First-principles data

When Si2H6 on aminated monoclinic HfO2(001) bearing 3.8 nm⁻² bridging NH2 and 3.8 nm⁻² bridging OH (coverage 0.95 per nm², intact) is calculated with r2SCAN+rVV10 (remark: not checked against measurements; the surface is metastable, as it has a lower form), the adsorption energy, negative when adsorption is favourable is -0.50 eV.
We ran rev-vdW-DF2//r2SCAN+rVV10 on WF6 on clean monoclinic ZrO2(001) (coverage 0.93 per nm², intact) (remark: not checked against measurements; the surface is metastable, as it has a lower form; at best metastable, as a reacted form is lower in r2SCAN+rVV10; a bond of the surface opens) and found that its adsorption energy, negative when adsorption is favourable is -2.79 eV.
We ran optB88-vdW//rev-vdW-DF2 on H2O on the Si/Ti-terminated (0001) surface of Ti5Si3 (remark: the same calculation in rev-vdW-DF2 missed its lab check; the program warned about an electronic state) and found that its surface binding energy of the adsorbate, E_b (negative if bound) is -0.90 eV.
When atomic I adsorbed on Ru/Si-terminated CsCl-type RuSi(110) precovered with 5.1 I per nm² (0.97 nm² cell) is calculated with optB88-vdW//rev-vdW-DF2 (remark: the same calculation in rev-vdW-DF2 missed its lab check on clean surfaces), the surface binding energy of the adsorbate, E_b (negative if bound) is -2.01 eV and the E_ads − E_ads(clean surface), positive if weaker is 0.66 eV.
We ran RPBE-D3//r2SCAN+rVV10 on EtOH adsorbed on fluorinated anatase TiO2(001), with 4.7 terminal F per nm² (coverage 0.78 per nm², intact) (remark: not checked against measurements; the real surface's reconstruction is left out) and found that its adsorption energy, negative when adsorption is favourable is -0.91 eV.
We ran r2SCAN+rVV10//rev-vdW-DF2 on Al(CH2CHCH2)(C2H5)2 adsorbed on Al-terminated Ni2Al3(10-11) (remark: the same calculation in rev-vdW-DF2 missed its lab check) and found that its surface binding energy of the adsorbate, E_b (negative if bound) is -2.47 eV and its formation energy referenced to solid Al and gas-phase CH4 and H2 is 4.32 eV.
When single Cl atom on RhAl(110) (Al/Rh termination) with 6.9 preadsorbed Al(CH3) per nm² (1.01 nm² cell) is calculated with r2SCAN+rVV10//rev-vdW-DF2 (remark: the same calculation in rev-vdW-DF2 missed its lab check on clean surfaces; the layer rearranges into a higher form than its reference, and a lower one may exist), the surface binding energy of the adsorbate, E_b (negative if bound) is -2.65 eV and the E_ads − E_ads(clean surface), positive if weaker is 1.04 eV.
When GeH4 on hydroxylated wz-ZnO(10-10) (3.0 terminal OH, 3.0 bridging OH, 3.0 H2O per nm²) (coverage 0.75 per nm², intact) is calculated with rev-vdW-DF2//r2SCAN+rVV10 (remark: not checked against measurements), the adsorption energy, negative when adsorption is favourable is -0.24 eV.
We ran r2SCAN+rVV10 on EtSH adsorbed on TiN(111), with a full layer of F in the places of the next N (coverage 1.08 per nm², intact) (remark: not checked against measurements; an idealized termination) and found that its adsorption energy, negative when adsorption is favourable is -0.30 eV.
When Br adatom on Br-precovered (7.4 per nm²), Si-terminated Mo3Si(110) (1.35 nm² cell) is calculated with RPBE//rev-vdW-DF2 (remark: the same calculation in rev-vdW-DF2 missed its lab check on clean surfaces), the surface binding energy of the adsorbate, E_b (negative if bound) is -1.04 eV and the E_ads − E_ads(clean surface), positive if weaker is 1.40 eV.
We ran RPBE on atomic N adsorbed on H-covered Co(0001) (1 ML H in fcc sites) (coverage 1.19 per nm²) (remark: not checked against measurements; at best metastable, as a reacted form is lower in r2SCAN+rVV10) and found that its adsorption energy, negative when adsorption is favourable is -3.63 eV and its E_ad referenced to 0.5 N2 is 1.44 eV.
We ran ωB97M-V//r2SCAN+rVV10 on adsorbed H2O2 on Si(110):H with every surface Si site bearing one H (coverage 0.80 per nm², intact) (remark: not checked against measurements; at best metastable, as a reacted form is lower in r2SCAN+rVV10) and found that its adsorption energy, negative when adsorption is favourable is -0.21 eV.
We ran RPBE//rev-vdW-DF2 on Al(C2H5)3 adsorbed on the Al-terminated RuAl(100) surface pre-covered by 5.6 Cl nm⁻² (1.07 nm² cell) (remark: the same calculation in rev-vdW-DF2 missed its lab check on clean surfaces; the search may have missed a lower arrangement of the layer) and found that its surface binding energy of the adsorbate, E_b (negative if bound) is -0.12 eV.
We ran rev-vdW-DF2 on SiH3CH3 adsorbed on Co/Si-terminated CoSi(100) precovered with 6.8 CH3 per nm² (1.17 nm² cell) (remark: this method missed its lab check on clean surfaces) and found that its surface binding energy of the adsorbate, E_b (negative if bound) is -0.45 eV.
We ran r2SCAN+rVV10 on acetylacetone (enol) adsorbed on diamond(111), with one H on each top C atom (coverage 1.14 per nm², intact) (remark: not checked against measurements) and found that its adsorption energy, negative when adsorption is favourable is -0.52 eV.
When acetic acid adsorbed on hydroxylated MgO(111), with 13.1 bridging OH per nm² (coverage 1.09 per nm², intact) is calculated with RPBE-D3//r2SCAN+rVV10 (remark: not checked against measurements), the adsorption energy, negative when adsorption is favourable is -0.90 eV.
We ran optB88-vdW//rev-vdW-DF2 on H2 adsorbed on Si-terminated MnP-type RhSi(011) (axes b < a < c) precovered with 15.2 H per nm² (1.58 nm² cell) (remark: the same calculation in rev-vdW-DF2 missed its lab check on clean surfaces) and found that its surface binding energy of the adsorbate, E_b (negative if bound) is -0.08 eV and its E_ads − E_ads(clean surface), positive if weaker is 0.00 eV.
We ran r2SCAN+rVV10//rev-vdW-DF2 on Si2Cl6(ads) on the mixed Si–Ti termination of C54-TiSi2(131) (unit cell edges a < b < c) (remark: the same calculation in rev-vdW-DF2 missed its lab check) and found that its surface binding energy of the adsorbate, E_b (negative if bound) is -1.21 eV and its E_form (ref. HCl(g), SiH4(g), H2(g)) is -6.13 eV.
When NO adsorbed on the (111) surface of Ir precovered with 2.5 Me-amd per nm² (1.61 nm² cell, Me-amd: N,N'-dimethylacetamidinate) is calculated with optB88-vdW//rev-vdW-DF2 (remark: the same calculation in rev-vdW-DF2 missed its lab check on clean surfaces), the surface binding energy of the adsorbate, E_b (negative if bound) is -2.43 eV.
When SiMe3Cl adsorbed on chlorinated α-Al2O3(0001), with 5.1 terminal Cl and 5.1 bridging OH per nm² (coverage 0.73 per nm², intact) is calculated with r2SCAN+rVV10 (remark: not checked against measurements), the adsorption energy, negative when adsorption is favourable is -0.37 eV.
We ran r2SCAN+rVV10//rev-vdW-DF2 on HCN adsorbed on the Si-terminated TaSi2(10-12) surface precovered with 7.9 Si atoms/nm² (1.53 nm² cell) (remark: the same calculation in rev-vdW-DF2 missed its lab check on clean surfaces) and found that its surface binding energy of the adsorbate, E_b (negative if bound) is -1.69 eV and its E_ads − E_ads(clean surface), positive if weaker is 0.53 eV.
We ran optB88-vdW//rev-vdW-DF2 on Al(CH3)3 adsorbed on Rh(100) (remark: the same calculation in rev-vdW-DF2 missed its lab check) and found that its surface binding energy of the adsorbate, E_b (negative if bound) is -2.20 eV and its formation energy referenced to solid Al and gas-phase CH4 and H2 is -0.38 eV.
When SiMe3Cl adsorbed on Ge(110), with one H on each top Ge atom (coverage 0.74 per nm², intact) is calculated with r2SCAN+rVV10 (remark: not checked against measurements), the adsorption energy, negative when adsorption is favourable is -0.30 eV.
When Si2Cl6 adsorbed on the clean GaN(10-10) surface (coverage 1.01 per nm², intact) is calculated with RPBE-D3//r2SCAN+rVV10 (remark: not checked against measurements; partly dissociated, with a bond stretched by over 18%; at best metastable, as a reacted form is lower in r2SCAN+rVV10), the adsorption energy, negative when adsorption is favourable is -2.00 eV.
We ran HSE06-D3//r2SCAN+rVV10 on SiH3(NMe2) adsorbed on bare 4H-SiC(11-20) (coverage 0.93 per nm², intact) (remark: the same calculation in r2SCAN+rVV10 missed its lab check; at best metastable, as a reacted form is lower in r2SCAN+rVV10) and found that its adsorption energy, negative when adsorption is favourable is -2.02 eV.
We ran r2SCAN+rVV10 on BCl3 adsorbed on Pt(111), with a quarter layer of O in fcc hollows (2×2) (coverage 0.94 per nm², intact) (remark: not checked against measurements; partly dissociated, with a bond stretched by over 18%; a bond of the surface opens) and found that its adsorption energy, negative when adsorption is favourable is -1.88 eV.
When GeH4 adsorbed on the clean In0.5Ga0.5As(110) surface (coverage 0.69 per nm², intact) is calculated with HSE06-D3//r2SCAN+rVV10 (remark: the same calculation in r2SCAN+rVV10 missed its lab check; the alloy is an ordered stand-in), the adsorption energy, negative when adsorption is favourable is -0.46 eV.
When SiHCl3* on Ni/Si-terminated NiSi(111) with 1.9 EtCp/nm² (1.54 nm² cell) is calculated with optB88-vdW//rev-vdW-DF2 (remark: the same calculation in rev-vdW-DF2 missed its lab check on clean surfaces), the surface binding energy of the adsorbate, E_b (negative if bound) is -0.69 eV.
When WF6/TiO2-terminated tetragonal SrTiO3(001) (clean) (coverage 0.83 per nm², intact) is calculated with HSE06-D3//r2SCAN+rVV10 (remark: not checked against measurements; the real surface's reconstruction is left out; at best metastable, as a reacted form is lower in r2SCAN+rVV10), the adsorption energy, negative when adsorption is favourable is -2.64 eV.
When MoO2Cl2 adsorbed on fluorinated bixbyite Y2O3(111), with 9.3 F per nm² (coverage 0.52 per nm², intact) is calculated with r2SCAN+rVV10 (remark: not checked against measurements; one of several forms of this termination), the adsorption energy, negative when adsorption is favourable is -2.22 eV.
When the Al(C2H5)3 adsorbate on the Al3Sc(111) slab with mixed Al–Sc termination and a pre-existing Br adlayer of 6.9 atoms/nm² (1.16 nm² cell) is calculated with RPBE//rev-vdW-DF2 (remark: the same calculation in rev-vdW-DF2 missed its lab check on clean surfaces), the surface binding energy of the adsorbate, E_b (negative if bound) is 0.36 eV.
We ran RPBE-D3//r2SCAN+rVV10 on EtSH adsorbed on bare zinc-blende ZnS(110) (coverage 0.82 per nm², intact) (remark: the same calculation in r2SCAN+rVV10 missed its lab check) and found that its adsorption energy, negative when adsorption is favourable is -0.93 eV.